Relaxed structures from a DFT study of Ru at the Σ13 (320)[001] symmetric tilt grain boundary in fcc Cu

They can include metastable forms and reference structures, such as a clean host or a free molecule. Learned potentials proposed many of the starting structures, and made any amorphous part.

A periodic cell (Cu149Ru, net moment 0.8 μB), relaxed in r2SCAN with the first 24 atoms held:
150
Lattice="5.3635 6.4461 0 -5.3635 6.4461 0 0 0 25.2424" pbc="T T T"
Cu -1.787 2.502 0
Cu 1.788 2.502 0
Cu -3.575 6.273 0
Cu 0 6.273 0
Cu 3.576 6.273 0
Cu 0 8.948 0
Cu -1.787 4.928 1.133
Cu 1.788 4.928 1.133
Cu 0 11.374 1.133
Cu 0 1.008 1.271
Cu -1.787 7.453 1.271
Cu 1.788 7.454 1.271
Cu 0 3.432 1.736
Cu -1.787 9.878 1.736
Cu 1.788 9.878 1.736
Cu 0 3.432 23.506
Cu -1.787 9.878 23.506
Cu 1.788 9.878 23.506
Cu 0 1.008 23.971
Cu -1.787 7.453 23.971
Cu 1.788 7.454 23.971
Cu -1.787 4.928 24.109
Cu 1.788 4.928 24.109
Cu 0 11.374 24.109
Cu -3.576 5.951 2.45
Cu 0 5.953 2.45
Cu 3.576 5.953 2.45
Cu -3.576 8.45 2.716
Cu 0 8.452 2.715
Cu 3.576 8.451 2.716
Cu -1.789 4.428 3.438
Cu 1.788 4.428 3.438
Cu 0 10.874 3.439
Cu 0 0.51 3.814
Cu -1.787 6.956 3.814
Cu 1.788 6.957 3.814
Cu 0.001 2.96 4.283
Cu -1.789 9.406 4.282
Cu 1.787 9.405 4.285
Cu -3.575 5.444 4.885
Cu 0.003 5.441 4.882
Cu 3.575 5.441 4.882
Cu -3.576 7.936 5.26
Cu -0.001 7.937 5.259
Cu 3.576 7.937 5.259
Cu -1.787 3.95 5.855
Cu 1.788 3.949 5.859
Cu 0 10.396 5.854
Cu -1.785 6.436 6.31
Cu 1.788 6.439 6.309
Cu -0.002 12.882 6.31
Cu 0.001 2.478 6.759
Cu -1.789 8.924 6.759
Cu 1.787 8.926 6.761
Cu -3.576 4.934 7.362
Cu 0.002 4.937 7.357
Cu 3.575 4.937 7.358
Cu -3.576 7.431 7.732
Cu -0.001 7.433 7.736
Cu 3.576 7.433 7.736
Cu -1.784 3.467 8.329
Cu 1.789 3.468 8.34
Cu -0.003 9.912 8.329
Cu -1.787 5.917 8.803
Cu 1.789 5.919 8.803
Cu 0 12.363 8.804
Cu 0.002 1.997 9.181
Cu -1.789 8.442 9.181
Cu 1.789 8.443 9.176
Cu -3.576 4.42 9.904
Cu 0.005 4.425 9.9
Cu 3.573 4.424 9.9
Cu -3.575 6.92 10.167
Cu 0.002 6.918 10.171
Cu 3.575 6.916 10.171
Cu -1.776 2.995 10.863
Cu 1.787 2.992 10.892
Cu -0.01 9.439 10.865
Cu 1.788 5.416 11.35
Cu -1.784 5.42 11.351
Cu -0.003 11.865 11.352
Cu -0.002 1.496 11.489
Cu -1.786 7.943 11.489
Cu 1.79 7.949 11.487
Cu -0.005 3.913 12.621
Cu -3.575 6.615 12.623
Cu 0.005 6.596 12.622
Cu 3.572 6.595 12.623
Cu -1.782 10.359 12.622
Ru 1.79 10.371 12.621
Cu -0.001 1.496 13.757
Cu -1.785 7.942 13.756
Cu 1.789 7.949 13.758
Cu -1.783 5.419 13.892
Cu 1.788 5.415 13.895
Cu -0.003 11.865 13.893
Cu -1.776 2.993 14.379
Cu 1.789 2.991 14.352
Cu -0.01 9.439 14.379
Cu -3.575 6.919 15.079
Cu 0.003 6.917 15.073
Cu 3.575 6.916 15.074
Cu -3.576 4.42 15.339
Cu 0.004 4.424 15.344
Cu 3.573 4.424 15.343
Cu 0.002 1.996 16.063
Cu -1.789 8.442 16.064
Cu 1.788 8.443 16.068
Cu -1.787 5.917 16.44
Cu 1.788 5.919 16.44
Cu 0.001 12.363 16.441
Cu -1.784 3.467 16.914
Cu 1.788 3.467 16.904
Cu -0.003 9.912 16.914
Cu -3.575 7.431 17.512
Cu 0 7.434 17.508
Cu 3.577 7.433 17.508
Cu -3.575 4.934 17.88
Cu 0.002 4.937 17.886
Cu 3.574 4.937 17.885
Cu 0.001 2.478 18.484
Cu -1.788 8.924 18.485
Cu 1.788 8.926 18.483
Cu -1.785 6.435 18.934
Cu 1.788 6.438 18.934
Cu -0.002 12.882 18.934
Cu -1.787 3.95 19.388
Cu 1.788 3.948 19.384
Cu 0 10.396 19.388
Cu -3.575 7.936 19.983
Cu 0 7.937 19.985
Cu 3.577 7.937 19.985
Cu -3.575 5.444 20.357
Cu 0.002 5.441 20.361
Cu 3.574 5.441 20.36
Cu 0.001 2.959 20.961
Cu -1.788 9.406 20.961
Cu 1.789 9.405 20.959
Cu 0 0.51 21.428
Cu -1.788 6.956 21.429
Cu 1.788 6.957 21.429
Cu -1.788 4.428 21.804
Cu 1.788 4.428 21.804
Cu 0.001 10.874 21.803
Cu -3.575 8.449 22.527
Cu 0 8.452 22.528
Cu 3.576 8.451 22.528
Cu -3.576 5.951 22.792
Cu 0 5.953 22.792
Cu 3.576 5.953 22.792

A periodic cell (Cu149Ru), relaxed in r2SCAN with the first 24 atoms held:
150
Lattice="5.3635 6.4461 0 -5.3635 6.4461 0 0 0 25.2424" pbc="T T T"
Cu -1.787 2.502 0
Cu 1.788 2.502 0
Cu -3.575 6.273 0
Cu 0 6.273 0
Cu 3.576 6.273 0
Cu 0 8.948 0
Cu -1.787 4.928 1.133
Cu 1.788 4.928 1.133
Cu 0 11.374 1.133
Cu 0 1.008 1.271
Cu -1.787 7.453 1.271
Cu 1.788 7.454 1.271
Cu 0 3.432 1.736
Cu -1.787 9.878 1.736
Cu 1.788 9.878 1.736
Cu 0 3.432 23.506
Cu -1.787 9.878 23.506
Cu 1.788 9.878 23.506
Cu 0 1.008 23.971
Cu -1.787 7.453 23.971
Cu 1.788 7.454 23.971
Cu -1.787 4.928 24.109
Cu 1.788 4.928 24.109
Cu 0 11.374 24.109
Cu -3.576 5.955 2.449
Cu 0.001 5.951 2.449
Cu 3.574 5.95 2.449
Cu -3.575 8.45 2.718
Cu -0.001 8.45 2.714
Cu 3.576 8.45 2.715
Cu -1.79 4.427 3.437
Cu 1.788 4.427 3.438
Cu 0.002 10.873 3.437
Cu -0.003 0.508 3.813
Cu -1.785 6.954 3.813
Cu 1.788 6.957 3.814
Cu -0.001 2.96 4.281
Cu -1.788 9.405 4.281
Cu 1.787 9.404 4.284
Cu -3.576 5.438 4.884
Cu 0.001 5.441 4.88
Cu 3.576 5.441 4.88
Cu -3.576 7.933 5.255
Cu -0.002 7.936 5.259
Cu 3.577 7.936 5.259
Cu -1.786 3.947 5.855
Cu 1.789 3.949 5.856
Cu -0.002 10.392 5.855
Cu -1.792 6.432 6.305
Cu 1.788 6.435 6.307
Cu 0.003 12.879 6.306
Cu 0.003 2.473 6.759
Cu -1.793 8.918 6.759
Cu 1.788 8.921 6.753
Cu -3.576 4.931 7.366
Cu -0.002 4.934 7.353
Cu 3.58 4.933 7.354
Cu -3.577 7.429 7.733
Cu -0.006 7.427 7.73
Cu 3.58 7.425 7.731
Cu -1.776 3.456 8.328
Cu 1.788 3.465 8.328
Cu -0.011 9.901 8.33
Cu -1.777 5.926 8.803
Cu 1.788 5.915 8.797
Cu -0.011 12.369 8.806
Cu 0.007 2.004 9.186
Cu 1.789 8.416 9.16
Cu -1.796 8.45 9.186
Cu 0.015 4.44 9.89
Cu 3.561 4.439 9.891
Ru -3.575 4.401 9.952
Cu -3.576 6.93 10.163
Cu 0.004 6.939 10.175
Cu 3.572 6.939 10.176
Cu -1.711 2.988 10.912
Cu 1.787 3.018 10.877
Cu -0.076 9.432 10.914
Cu 1.788 5.457 11.349
Cu -1.735 5.425 11.371
Cu -0.053 11.87 11.373
Cu 0.039 1.475 11.497
Cu -1.828 7.922 11.496
Cu 1.788 8.016 11.481
Cu 0.037 3.929 12.635
Cu -3.576 6.546 12.629
Cu 0.017 6.644 12.627
Cu 3.559 6.641 12.627
Cu -1.828 10.374 12.634
Cu 1.79 10.381 12.624
Cu 0.01 1.501 13.758
Cu -1.797 7.949 13.758
Cu 1.789 7.976 13.759
Cu -1.762 5.425 13.902
Cu 1.787 5.439 13.897
Cu -0.025 11.87 13.902
Cu -1.773 3.005 14.372
Cu 1.788 3.006 14.37
Cu -0.012 9.451 14.371
Cu -3.575 6.923 15.072
Cu 0.003 6.936 15.077
Cu 3.574 6.935 15.077
Cu -3.575 4.429 15.329
Cu 0.01 4.434 15.351
Cu 3.565 4.433 15.351
Cu 0.002 2.006 16.066
Cu -1.789 8.453 16.066
Cu 1.788 8.456 16.066
Cu -1.785 5.925 16.438
Cu 1.788 5.93 16.445
Cu -0.001 12.37 16.438
Cu -1.786 3.477 16.911
Cu 1.787 3.473 16.915
Cu -0.001 9.922 16.911
Cu -3.575 7.435 17.507
Cu -0.001 7.44 17.512
Cu 3.578 7.44 17.512
Cu -3.575 4.943 17.88
Cu 0 4.944 17.887
Cu 3.575 4.943 17.887
Cu 0.001 2.484 18.485
Cu -1.788 8.931 18.485
Cu 1.789 8.932 18.481
Cu -1.788 6.443 18.935
Cu 1.788 6.443 18.938
Cu 0.001 12.889 18.934
Cu -1.787 3.954 19.387
Cu 1.788 3.955 19.387
Cu 0 10.401 19.387
Cu -3.575 7.942 19.985
Cu 0.001 7.944 19.986
Cu 3.576 7.943 19.986
Cu -3.576 5.445 20.357
Cu -0.001 5.447 20.361
Cu 3.578 5.447 20.36
Cu 0.001 2.964 20.961
Cu -1.787 9.41 20.961
Cu 1.788 9.41 20.96
Cu 0.001 0.513 21.428
Cu -1.788 6.96 21.428
Cu 1.788 6.959 21.43
Cu -1.788 4.431 21.805
Cu 1.788 4.431 21.803
Cu 0.001 10.877 21.805
Cu -3.575 8.452 22.528
Cu 0.001 8.453 22.528
Cu 3.576 8.453 22.528
Cu -3.575 5.953 22.79
Cu 0 5.954 22.792
Cu 3.576 5.954 22.792

A periodic cell (Cu149Ru), relaxed in r2SCAN with the first 24 atoms held:
150
Lattice="5.3635 6.4461 0 -5.3635 6.4461 0 0 0 25.2424" pbc="T T T"
Cu -1.787 2.502 0
Cu 1.788 2.502 0
Cu -3.575 6.273 0
Cu 0 6.273 0
Cu 3.576 6.273 0
Cu 0 8.948 0
Cu -1.787 4.928 1.133
Cu 1.788 4.928 1.133
Cu 0 11.374 1.133
Cu 0 1.008 1.271
Cu -1.787 7.453 1.271
Cu 1.788 7.454 1.271
Cu 0 3.432 1.736
Cu -1.787 9.878 1.736
Cu 1.788 9.878 1.736
Cu 0 3.432 23.506
Cu -1.787 9.878 23.506
Cu 1.788 9.878 23.506
Cu 0 1.008 23.971
Cu -1.787 7.453 23.971
Cu 1.788 7.454 23.971
Cu -1.787 4.928 24.109
Cu 1.788 4.928 24.109
Cu 0 11.374 24.109
Cu -3.575 5.953 2.449
Cu 3.575 5.953 2.45
Cu 0 5.953 2.451
Cu -3.576 8.452 2.716
Cu 0 8.451 2.72
Cu 3.576 8.451 2.718
Cu -1.786 4.427 3.438
Cu 1.787 4.427 3.438
Cu 0.001 10.879 3.442
Cu 0 0.51 3.817
Cu -1.788 6.958 3.815
Cu 1.788 6.957 3.816
Cu 0 2.961 4.285
Cu -1.785 9.408 4.284
Cu 1.785 9.408 4.284
Cu -3.571 5.443 4.883
Cu 0.001 5.445 4.884
Cu 3.573 5.443 4.884
Cu -3.574 7.94 5.259
Cu -0.001 7.941 5.266
Cu 3.574 7.94 5.259
Cu -1.787 3.952 5.857
Cu 1.788 3.952 5.857
Cu 0 10.399 5.87
Cu -1.786 6.441 6.313
Cu 1.786 6.441 6.313
Cu 0 12.885 6.306
Cu 0 2.483 6.761
Cu -1.788 8.927 6.765
Cu 1.787 8.927 6.765
Cu -3.574 4.941 7.357
Cu 0.001 4.94 7.36
Cu 3.575 4.941 7.358
Cu -3.576 7.435 7.735
Cu 0 7.439 7.744
Cu 3.574 7.436 7.735
Cu -1.789 3.471 8.331
Cu 1.791 3.471 8.332
Cu 0 9.915 8.363
Cu -1.784 5.926 8.807
Cu 1.785 5.925 8.807
Cu 0 12.366 8.792
Cu 0 2 9.178
Cu -1.79 8.446 9.194
Cu 1.791 8.447 9.193
Cu -3.561 4.442 9.89
Cu 0.001 4.419 9.896
Cu 3.561 4.44 9.892
Cu -3.597 6.916 10.165
Cu 0.001 6.903 10.182
Cu 3.597 6.915 10.165
Cu -1.782 3 10.87
Cu 1.782 3 10.872
Ru 0.001 9.396 10.949
Cu -1.784 5.409 11.358
Cu 1.784 5.41 11.358
Cu -0.001 11.875 11.351
Cu 0 1.512 11.496
Cu -1.853 7.896 11.501
Cu 1.855 7.898 11.501
Cu 0 3.933 12.626
Cu -3.594 6.574 12.63
Cu 0 6.64 12.623
Cu 3.594 6.575 12.63
Cu -1.809 10.366 12.625
Cu 1.809 10.366 12.623
Cu 0 1.493 13.76
Cu -1.805 7.954 13.759
Cu 1.805 7.954 13.759
Cu -1.778 5.429 13.895
Cu 1.778 5.429 13.896
Cu 0 11.853 13.905
Cu 0 9.438 14.311
Cu -1.772 3.006 14.371
Cu 1.774 3.006 14.371
Cu -3.576 6.919 15.075
Cu 0 6.934 15.073
Cu 3.577 6.919 15.076
Cu -3.572 4.418 15.337
Cu 3.571 4.418 15.337
Cu 0 4.436 15.351
Cu 0 2.004 16.066
Cu -1.791 8.444 16.064
Cu 1.792 8.444 16.064
Cu -1.788 5.921 16.44
Cu 1.788 5.921 16.441
Cu 0.001 12.365 16.435
Cu -1.787 3.47 16.911
Cu 1.786 3.47 16.912
Cu 0 9.911 16.886
Cu -3.577 7.434 17.511
Cu 0.001 7.434 17.511
Cu 3.577 7.433 17.51
Cu -3.578 4.937 17.878
Cu -0.001 4.939 17.886
Cu 3.578 4.937 17.878
Cu 0 2.48 18.485
Cu -1.787 8.927 18.482
Cu 1.788 8.927 18.481
Cu -1.79 6.439 18.935
Cu 1.79 6.439 18.934
Cu 0 12.883 18.932
Cu -1.789 3.952 19.386
Cu 1.789 3.951 19.386
Cu 0 10.397 19.376
Cu -3.575 7.94 19.985
Cu 0.001 7.94 19.984
Cu 3.576 7.939 19.985
Cu -3.577 5.443 20.358
Cu 0 5.444 20.36
Cu 3.577 5.443 20.357
Cu 0 2.963 20.961
Cu -1.786 9.407 20.959
Cu 1.788 9.407 20.959
Cu 0 0.511 21.427
Cu -1.787 6.958 21.428
Cu 1.787 6.958 21.428
Cu -1.789 4.43 21.804
Cu 1.79 4.43 21.803
Cu 0 10.874 21.8
Cu -3.575 8.452 22.527
Cu 0 8.451 22.529
Cu 3.576 8.452 22.526
Cu -3.576 5.953 22.792
Cu 0 5.952 22.793
Cu 3.576 5.953 22.792

A periodic cell (Cu149Ru), relaxed in r2SCAN with the first 24 atoms held:
150
Lattice="5.3635 6.4461 0 -5.3635 6.4461 0 0 0 25.2424" pbc="T T T"
Cu -1.787 2.502 0
Cu 1.788 2.502 0
Cu -3.575 6.273 0
Cu 0 6.273 0
Cu 3.576 6.273 0
Cu 0 8.948 0
Cu -1.787 4.928 1.133
Cu 1.788 4.928 1.133
Cu 0 11.374 1.133
Cu 0 1.008 1.271
Cu -1.787 7.453 1.271
Cu 1.788 7.454 1.271
Cu 0 3.432 1.736
Cu -1.787 9.878 1.736
Cu 1.788 9.878 1.736
Cu 0 3.432 23.506
Cu -1.787 9.878 23.506
Cu 1.788 9.878 23.506
Cu 0 1.008 23.971
Cu -1.787 7.453 23.971
Cu 1.788 7.454 23.971
Cu -1.787 4.928 24.109
Cu 1.788 4.928 24.109
Cu 0 11.374 24.109
Cu -3.576 5.951 2.449
Cu 0 5.951 2.449
Cu 3.575 5.951 2.45
Cu -3.575 8.45 2.713
Cu 0 8.45 2.714
Cu 3.575 8.449 2.714
Cu -1.786 4.424 3.438
Cu 1.787 4.424 3.437
Cu 0 10.87 3.438
Cu 0 0.509 3.81
Cu -1.785 6.952 3.812
Cu 1.785 6.952 3.812
Cu 0 2.954 4.283
Cu -1.79 9.401 4.28
Cu 1.789 9.401 4.28
Cu -3.574 5.436 4.878
Cu 0 5.436 4.883
Cu 3.575 5.437 4.877
Cu -3.573 7.93 5.256
Cu -0.001 7.933 5.258
Cu 3.572 7.929 5.256
Cu -1.786 3.943 5.856
Cu 1.786 3.942 5.855
Cu 0 10.39 5.854
Cu -1.786 6.429 6.305
Cu 1.786 6.429 6.306
Cu -0.001 12.873 6.301
Cu -0.001 2.467 6.755
Cu -1.789 8.916 6.757
Cu 1.788 8.916 6.757
Cu -3.57 4.926 7.348
Cu 3.57 4.926 7.348
Cu 0.001 4.927 7.364
Cu -3.577 7.421 7.73
Cu -0.001 7.419 7.733
Cu 3.575 7.421 7.731
Cu -1.78 3.451 8.332
Cu 1.78 3.45 8.333
Cu 0.001 9.9 8.32
Cu -1.789 5.907 8.804
Cu 1.79 5.907 8.804
Cu -0.001 12.353 8.781
Cu -0.001 1.986 9.178
Cu -1.788 8.428 9.173
Cu 1.789 8.427 9.174
Cu -3.559 4.405 9.867
Cu 0 4.408 9.918
Cu 3.56 4.404 9.869
Cu -3.581 6.922 10.172
Cu 0.001 6.899 10.169
Cu 3.58 6.92 10.174
Cu -1.803 2.998 10.885
Cu 1.803 2.998 10.886
Cu 0.001 9.414 10.856
Cu -1.805 5.416 11.355
Cu 1.805 5.416 11.355
Ru 0.001 11.874 11.353
Cu -0.001 1.556 11.5
Cu -1.78 7.938 11.488
Cu 1.78 7.938 11.489
Cu -0.001 3.939 12.621
Cu -3.557 6.65 12.643
Cu 0.001 6.589 12.621
Cu 3.558 6.647 12.645
Cu -1.776 10.378 12.636
Cu 1.778 10.379 12.637
Cu 0.001 1.518 13.77
Cu -1.768 7.964 13.76
Cu 1.77 7.964 13.761
Cu -1.792 5.433 13.899
Cu 1.792 5.432 13.898
Cu 0.001 11.893 13.919
Cu -1.795 3.006 14.36
Cu 1.797 3.005 14.361
Cu 0.001 9.468 14.386
Cu -3.569 6.942 15.087
Cu 0 6.926 15.076
Cu 3.57 6.941 15.087
Cu 0 4.428 15.332
Cu -3.572 4.443 15.354
Cu 3.573 4.443 15.353
Cu 0.001 2.011 16.073
Cu -1.782 8.46 16.066
Cu 1.783 8.459 16.067
Cu -1.783 5.927 16.445
Cu 1.784 5.927 16.445
Cu 0.001 12.38 16.452
Cu -1.789 3.477 16.908
Cu 1.79 3.478 16.908
Cu 0 9.93 16.915
Cu -3.57 7.443 17.514
Cu 0 7.443 17.512
Cu 3.57 7.443 17.515
Cu -3.574 4.946 17.891
Cu -0.001 4.941 17.884
Cu 3.573 4.947 17.891
Cu 0.001 2.485 18.485
Cu -1.788 8.934 18.488
Cu 1.788 8.934 18.488
Cu 0.001 0.002 18.939
Cu -1.784 6.444 18.938
Cu 1.784 6.444 18.938
Cu -1.786 3.955 19.387
Cu 1.786 3.955 19.387
Cu 0 10.404 19.387
Cu -3.574 7.945 19.989
Cu 0.001 7.944 19.988
Cu 3.576 7.945 19.988
Cu -3.575 5.449 20.361
Cu 0 5.446 20.361
Cu 3.575 5.449 20.361
Cu 0 2.964 20.963
Cu -1.787 9.412 20.964
Cu 1.788 9.412 20.963
Cu 0 0.513 21.432
Cu -1.788 6.961 21.431
Cu 1.788 6.96 21.43
Cu -1.789 4.432 21.804
Cu 1.789 4.432 21.804
Cu 0 10.88 21.803
Cu -3.576 8.453 22.53
Cu 0.001 8.454 22.528
Cu 3.576 8.453 22.529
Cu -3.575 5.955 22.794
Cu 0 5.954 22.792
Cu 3.575 5.954 22.794

A periodic cell (Cu150Ru), relaxed in r2SCAN with the first 24 atoms held:
151
Lattice="5.3635 6.4461 0 -5.3635 6.4461 0 0 0 25.2424" pbc="T T T"
Cu -1.787 2.502 0
Cu 1.788 2.502 0
Cu -3.575 6.273 0
Cu 0 6.273 0
Cu 3.576 6.273 0
Cu 0 8.948 0
Cu -1.787 4.928 1.133
Cu 1.788 4.928 1.133
Cu 0 11.374 1.133
Cu 0 1.008 1.271
Cu -1.787 7.453 1.271
Cu 1.788 7.454 1.271
Cu 0 3.432 1.736
Cu -1.787 9.878 1.736
Cu 1.788 9.878 1.736
Cu 0 3.432 23.506
Cu -1.787 9.878 23.506
Cu 1.788 9.878 23.506
Cu 0 1.008 23.971
Cu -1.787 7.453 23.971
Cu 1.788 7.454 23.971
Cu -1.787 4.928 24.109
Cu 1.788 4.928 24.109
Cu 0 11.374 24.109
Cu -3.578 5.951 2.436
Cu 0.002 5.951 2.437
Cu 3.576 5.954 2.438
Cu -3.573 8.447 2.699
Cu -0.003 8.447 2.7
Cu 3.575 8.448 2.702
Cu -1.788 4.423 3.412
Cu 1.793 4.424 3.422
Cu -0.005 10.87 3.422
Cu 0.002 0.506 3.796
Cu -1.788 6.942 3.795
Cu 1.786 6.952 3.796
Cu 0.008 2.952 4.25
Cu -1.789 9.395 4.258
Cu 1.78 9.398 4.25
Cu -3.582 5.432 4.853
Cu 0.007 5.431 4.853
Cu 3.576 5.441 4.853
Cu -3.567 7.921 5.23
Cu -0.01 7.921 5.23
Cu 3.575 7.932 5.23
Cu -1.788 3.94 5.779
Cu 1.802 3.938 5.821
Cu -0.015 10.384 5.82
Cu -1.788 6.404 6.282
Cu 1.789 6.43 6.276
Cu -0.001 12.876 6.276
Cu 0.024 2.461 6.701
Cu -1.788 8.898 6.732
Cu 1.762 8.908 6.701
Cu -3.595 4.921 7.307
Cu 0.02 4.92 7.309
Cu 3.575 4.936 7.308
Cu -3.556 7.395 7.703
Cu -0.021 7.394 7.703
Cu 3.574 7.432 7.7
Cu -1.788 3.463 8.139
Cu 1.819 3.448 8.28
Cu -0.031 9.895 8.279
Cu -1.788 5.861 8.795
Cu 1.799 5.909 8.758
Cu -0.011 12.357 8.758
Cu 0.053 1.971 9.103
Cu 1.733 8.416 9.103
Cu -1.787 8.401 9.163
Cu -3.648 4.41 9.838
Cu 0.072 4.409 9.841
Cu 3.576 4.431 9.828
Cu 3.576 6.921 10.134
Cu -3.59 6.883 10.154
Cu 0.014 6.882 10.154
Cu -1.789 2.956 10.397
Cu 1.866 2.972 10.828
Cu -0.077 9.419 10.828
Cu -1.788 5.283 11.326
Cu 1.858 5.446 11.312
Cu -0.069 11.892 11.312
Cu 0.005 1.56 11.457
Cu -1.787 7.834 11.473
Cu 1.782 8.006 11.458
Cu -1.787 2.812 12.638
Cu 0.298 3.981 12.603
Cu -3.619 6.572 12.606
Cu 0.044 6.571 12.605
Cu 3.576 6.654 12.623
Cu -1.789 10.35 12.622
Cu 1.492 10.427 12.602
Cu -1.787 7.862 13.744
Cu 0.01 1.535 13.791
Cu 1.78 7.98 13.791
Ru -1.788 5.253 13.872
Cu 1.849 5.425 13.922
Cu -0.06 11.871 13.922
Cu 1.86 2.959 14.409
Cu -0.069 9.405 14.408
Cu -1.787 2.889 14.883
Cu -3.571 6.845 15.07
Cu -0.004 6.844 15.07
Cu 3.577 6.87 15.114
Cu 0.083 4.363 15.417
Cu 3.577 4.395 15.41
Cu 1.705 10.809 15.417
Cu 0.066 1.924 16.149
Cu -1.787 8.366 16.072
Cu 1.723 8.37 16.148
Cu -1.788 5.82 16.455
Cu 1.79 5.878 16.482
Cu -0.001 12.325 16.482
Cu 1.828 3.413 16.964
Cu -0.04 9.859 16.965
Cu -1.788 3.426 17.125
Cu -3.544 7.363 17.539
Cu -0.031 7.363 17.54
Cu 3.576 7.402 17.543
Cu -3.599 4.89 17.938
Cu 0.024 4.89 17.937
Cu 3.576 4.914 17.93
Cu 0.03 2.437 18.544
Cu -1.788 8.872 18.517
Cu 1.758 8.883 18.544
Cu -1.788 6.374 18.963
Cu 1.786 6.409 18.966
Cu 0.002 12.855 18.965
Cu 1.804 3.919 19.423
Cu -0.017 10.366 19.424
Cu -1.788 3.919 19.471
Cu -3.566 7.9 20.013
Cu -0.009 7.899 20.013
Cu 3.576 7.915 20.009
Cu -3.584 5.414 20.394
Cu 0.008 5.414 20.393
Cu 3.575 5.426 20.387
Cu 0.011 2.937 20.994
Cu -1.787 9.381 20.982
Cu 1.777 9.383 20.994
Cu -0.001 0.494 21.447
Cu -1.788 6.934 21.448
Cu 1.789 6.94 21.447
Cu -1.788 4.412 21.834
Cu 1.795 4.414 21.821
Cu -0.008 10.86 21.822
Cu -3.573 8.441 22.544
Cu -0.002 8.441 22.544
Cu 3.576 8.442 22.541
Cu -3.577 5.947 22.804
Cu 0.002 5.946 22.803
Cu 3.576 5.949 22.805

A periodic cell (Cu149Ru), relaxed in r2SCAN with the first 24 atoms held:
150
Lattice="5.3635 6.4461 0 -5.3635 6.4461 0 0 0 25.2424" pbc="T T T"
Cu -1.787 2.502 0
Cu 1.788 2.502 0
Cu -3.575 6.273 0
Cu 0 6.273 0
Cu 3.576 6.273 0
Cu 0 8.948 0
Cu -1.787 4.928 1.133
Cu 1.788 4.928 1.133
Cu 0 11.374 1.133
Cu 0 1.008 1.271
Cu -1.787 7.453 1.271
Cu 1.788 7.454 1.271
Cu 0 3.432 1.736
Cu -1.787 9.878 1.736
Cu 1.788 9.878 1.736
Cu 0 3.432 23.506
Cu -1.787 9.878 23.506
Cu 1.788 9.878 23.506
Cu 0 1.008 23.971
Cu -1.787 7.453 23.971
Cu 1.788 7.454 23.971
Cu -1.787 4.928 24.109
Cu 1.788 4.928 24.109
Cu 0 11.374 24.109
Cu -0.001 5.953 2.449
Cu 3.576 5.954 2.449
Cu -3.575 5.95 2.45
Cu -3.576 8.452 2.714
Cu -0.001 8.451 2.712
Cu 3.576 8.451 2.713
Cu -1.78 4.427 3.436
Cu 1.788 4.433 3.439
Cu -0.007 10.873 3.437
Cu 0.003 0.51 3.811
Cu -1.789 6.956 3.811
Cu 1.787 6.959 3.813
Cu 0.006 2.961 4.28
Cu -1.794 9.407 4.28
Cu 1.787 9.409 4.268
Cu -3.575 5.437 4.876
Cu 0.003 5.446 4.885
Cu 3.574 5.448 4.884
Cu -3.575 7.937 5.26
Cu -0.009 7.939 5.251
Cu 3.584 7.94 5.25
Cu -1.78 3.954 5.849
Cu 1.789 3.954 5.859
Cu -0.008 10.402 5.851
Cu -1.795 6.432 6.306
Cu 1.788 6.45 6.308
Cu 0.008 12.879 6.306
Cu 1.787 8.934 6.717
Cu 0.009 2.48 6.758
Cu -1.796 8.926 6.758
Cu -3.575 4.933 7.358
Cu 0.013 4.943 7.357
Cu 3.564 4.943 7.358
Cu -3.577 7.427 7.741
Cu -0.017 7.429 7.724
Cu 3.593 7.43 7.723
Cu -1.76 3.491 8.313
Cu 1.789 3.454 8.345
Cu -0.027 9.936 8.315
Cu -1.786 5.924 8.809
Cu 1.79 5.895 8.809
Cu 0 12.369 8.809
Cu -0.011 1.996 9.185
Cu -1.777 8.442 9.186
Ru 1.788 8.451 9.197
Cu -0.003 4.408 9.915
Cu 3.58 4.408 9.916
Cu -3.576 4.464 9.899
Cu -3.575 6.945 10.179
Cu -0.002 6.896 10.192
Cu 3.579 6.897 10.19
Cu -1.807 2.997 10.891
Cu 1.789 2.989 10.895
Cu 0.02 9.442 10.894
Cu -1.794 5.421 11.361
Cu 1.789 5.402 11.363
Cu 0.007 11.868 11.36
Cu -0.016 1.505 11.496
Cu -1.771 7.95 11.497
Cu 1.789 7.918 11.561
Cu -0.009 3.916 12.622
Cu -3.575 6.612 12.624
Cu -0.002 6.58 12.643
Cu 3.58 6.58 12.642
Cu -1.776 10.361 12.624
Cu 1.788 10.366 12.645
Cu 0.002 1.496 13.764
Cu -1.788 7.942 13.764
Cu 1.788 7.909 13.814
Cu -1.798 5.411 13.899
Cu 1.789 5.401 13.901
Cu 0.012 11.857 13.899
Cu -1.79 2.985 14.368
Cu 1.789 2.987 14.37
Cu 0.005 9.431 14.368
Cu -3.575 6.913 15.081
Cu -0.015 6.907 15.089
Cu 3.592 6.907 15.089
Cu -3.575 4.411 15.349
Cu -0.005 4.413 15.344
Cu 3.581 4.412 15.345
Cu 0.004 1.991 16.071
Cu -1.791 8.437 16.072
Cu 1.789 8.438 16.093
Cu -1.793 5.907 16.45
Cu 1.789 5.911 16.442
Cu 0.007 12.352 16.45
Cu -1.785 3.459 16.915
Cu 1.788 3.462 16.912
Cu -0.002 9.904 16.915
Cu -3.575 7.424 17.517
Cu -0.002 7.425 17.516
Cu 3.58 7.425 17.516
Cu -3.576 4.924 17.891
Cu 0 4.93 17.887
Cu 3.575 4.93 17.887
Cu 0.003 2.474 18.489
Cu -1.789 8.919 18.489
Cu 1.789 8.918 18.5
Cu -1.788 6.431 18.939
Cu 1.788 6.431 18.938
Cu 0.001 12.877 18.94
Cu -1.786 3.944 19.391
Cu 1.788 3.946 19.388
Cu -0.001 10.39 19.39
Cu -3.575 7.935 19.99
Cu -0.001 7.933 19.988
Cu 3.578 7.933 19.988
Cu -3.576 5.438 20.362
Cu 0.001 5.439 20.362
Cu 3.575 5.439 20.362
Cu 0.001 2.958 20.964
Cu -1.787 9.404 20.964
Cu 1.788 9.404 20.969
Cu 0.001 0.508 21.431
Cu -1.789 6.954 21.431
Cu 1.788 6.954 21.432
Cu -1.788 4.427 21.805
Cu 1.789 4.426 21.805
Cu 0 10.873 21.805
Cu 0 8.449 22.527
Cu 3.577 8.45 22.527
Cu -3.575 8.45 22.531
Cu -3.576 5.953 22.794
Cu 0 5.951 22.793
Cu 3.576 5.951 22.793
